First-principles data

Crystal, Symmetry, Functional, Result
CoPt2, P63/mmc, r2SCAN, density 17.50 g/cm^3; E_coh 5.46 eV atom⁻¹; density of states at the Fermi level 0.803 per eV per atom
BaO4RbSb, Pnma, r2SCAN, density 5.00 g/cm^3; formation energy ΔE_cp relative to the most competing phases 23 meV per atom; E_coh 4.49 eV atom⁻¹
GaMgO4Y, Pnma, r2SCAN, density 5.54 g/cm^3; formation energy ΔE_cp relative to the most competing phases 79 meV per atom; E_coh 5.78 eV atom⁻¹
K2InCr2HfSe8, C2/m, r2SCAN, density 4.68 g/cm^3; formation energy ΔE_cp relative to the most competing phases 41 meV per atom; E_coh 3.78 eV atom⁻¹; density of states at the Fermi level 0.33 per eV per atom
Ca7MgO16Zn8, P1, r2SCANh, density 4.84 g/cm^3; formation energy ΔE_cp relative to the most competing phases 72 meV per atom
Cu5SeS2, Cmc21, r2SCAN, density 5.77 g/cm^3; formation energy ΔE_cp relative to the most competing phases 18 meV per atom; E_coh 3.70 eV atom⁻¹; density of states at the Fermi level 0.42 per eV per atom
Ga3Hf5, P6_3/mcm, r2SCAN, density 11.74 g/cm^3; formation energy ΔE_cp relative to the most competing phases -13 meV per atom; E_coh 5.55 eV atom⁻¹; density of states at the Fermi level 0.66 per eV per atom
Ag14Co16Mn4O42Te, P3, r2SCAN+U+rVV10, density 6.91 g/cm^3; formation energy ΔE_cp relative to the most competing phases 76 meV per atom
NaBe2AlO4, R-3m, r2SCAN, density 3.36 g/cm^3; formation energy ΔE_cp relative to the most competing phases 66 meV per atom; E_coh 5.78 eV atom⁻¹
F4LiO2Tc, P-42_1m, r2SCAN+rVV10, density 3.80 g/cm^3; formation energy ΔE_cp relative to the most competing phases -30 meV per atom; E_coh 4.46 eV atom⁻¹
CrMn7Si2B3, Pmmn, r2SCAN, density 6.31 g/cm^3; formation energy ΔE_cp relative to the most competing phases 67 meV per atom; E_coh 4.46 eV atom⁻¹; density of states at the Fermi level 0.33 per eV per atom
IrPt7Si4, P-43m, r2SCAN, density 15.16 g/cm^3; formation energy ΔE_cp relative to the most competing phases -22 meV per atom; E_coh 6.25 eV atom⁻¹; density of states at the Fermi level 0.23 per eV per atom
Ac49Ru, R-3m, PBEsol, density 9.06 g/cm^3; formation energy ΔE_cp relative to the most competing phases 69 meV per atom; density of states at the Fermi level 1.78 per eV per atom
NiV2O6 (nickel(II) metavanadate), C2/m, r2SCAN+U, density 3.66 g/cm^3; formation energy ΔE_cp relative to the most competing phases 14 meV per atom
Zr6Pb2C3H4, R-3m, r2SCAN, density 7.79 g/cm^3; E_coh 5.58 eV atom⁻¹; density of states at the Fermi level 0.208 per eV per atom
CaCu3Ti4O12, Im-3, r2SCAN+U, density 5.04 g/cm^3; formation energy ΔE_cp relative to the most competing phases 1 meV per atom
AgAl4Ga7Ti4, P-42m, r2SCAN, density 5.92 g/cm^3; formation energy ΔE_cp relative to the most competing phases 49 meV per atom; E_coh 3.86 eV atom⁻¹; density of states at the Fermi level 0.43 per eV per atom
Au17B6Pt27Zr, P3m1, LDA, density 19.50 g/cm^3; formation energy ΔE_cp relative to the most competing phases 53 meV per atom; density of states at the Fermi level 0.40 per eV per atom
BaPdS2, I41/amd, r2SCAN+rVV10, density 5.58 g/cm^3; formation energy ΔE_cp relative to the most competing phases 91 meV per atom; E_coh 4.56 eV atom⁻¹
As4Ca4Sn, P-42_1c, r2SCAN, density 3.83 g/cm^3; formation energy ΔE_cp relative to the most competing phases 57 meV per atom; E_coh 3.65 eV atom⁻¹
Mn2Fe3Si5, P4/mnc, r2SCAN, density 5.52 g/cm^3; formation energy ΔE_cp relative to the most competing phases 209 meV per atom; E_coh 4.50 eV atom⁻¹; density of states at the Fermi level 0.29 per eV per atom
GaPd2Y, P6_3/mmc, PBEsol, density 8.49 g/cm^3; density of states at the Fermi level 0.54 per eV per atom
CoNiPt2, P4/mmm, r2SCAN, density 15.84 g/cm^3; formation energy ΔE_cp relative to the most competing phases -4 meV per atom; E_coh 5.33 eV atom⁻¹; density of states at the Fermi level 0.72 per eV per atom
PaPt3, P63/mmc, r2SCAN, density 18.84 g/cm^3; formation energy ΔE_cp relative to the most competing phases -77 meV per atom; E_coh 6.95 eV atom⁻¹; density of states at the Fermi level 0.43 per eV per atom